{"formula": "clean TiN(100) surface", "case": "reaction MoO2Cl2 → MoO2Cl* + Cl* at a full inhibitor layer of CF3C2H4SH (bound by CF3C2H4SH → C3H4SF3* + ½ H2; 5.6 per nm²), 1.78 nm² surface unit cell, gas-phase pressure of 10 Pa", "xc": "transition-state theory on optB88-vdW//r²SCAN+rVV10", "remark": "not checked against measurements; from a constrained structure, not a true saddle; its electronic state is in doubt; the final products' energy is unknown; the top may be a constrained point on the way into the layer; with estimated vibrations", "log10 of the net rate per site in s⁻¹, ignoring competing reactions (250 °C)": -35.2, "log10 of the net rate per site in s⁻¹, ignoring competing reactions (400 °C)": -27.7, "log10 of the net rate per site in s⁻¹, ignoring competing reactions (550 °C)": -22.9}
{"formula": "bare Ru(0001)", "case": "reaction Ir(acac)3 → C15H20IrO6* + H* (by C-H scission; Ir(acac)3 = tris(acetylacetonato)iridium) at a full inhibitor layer of (dimethylamino)trimethylsilane (bound by SiMe3(NMe2) → SiC5H14N* + ½ H2; 1.9 per nm²), less one molecule per cell,, 1.57 nm² cell", "xc": "r²SCAN+rVV10", "remark": "not checked against measurements", "transition-state energy (relative to the separated reactants) [eV]": -1.40, "activation barrier (from the adsorbed state) [eV]": 0.05, "shift of the transition-state energy by the inhibitor (inhibited less uninhibited surface, each at its best site) [eV]": 1.86, "reaction energy (from the separated reactants to the adsorbed products) [eV]": -1.78}
{"formula": "amorphous HfO2 with 6.7 OH per nm², carrying the product of O-H* + Ru(dmpd)2 → O-Ru(dmpd)* + Hdmpd", "case": "reaction Ru(dmpd)* + H2 → RuH(dmpd)* + H* (with that H on an atom that held the fragment), 1.19 nm² cell, gas at 10 Pa", "xc": "transition-state theory on HSE06-D3(BJ)//r²SCAN+rVV10", "remark": "not checked against measurements; one patch of a glass that a learned potential made; the precursor's own reaction is doubtful", "log10 of the rate constant of the reaction from the adsorbed state in s⁻¹ (250 °C)": 5.2}
{"formula": "α-cristobalite SiO2(101) slab terminated with NH2 at 4.9 groups/nm²", "case": "tricarbonyl(trimethylenemethane)ruthenium adsorbed, A = 1.63 nm² per cell", "xc": "r²SCAN+rVV10", "remark": "the slab has a lower form; the surface is metastable, as it has a lower form", "shortest distance from the molecule's H to the surface's O [Å]": 2.38, "net Bader charge of the adsorbed molecule [e]": -0.01}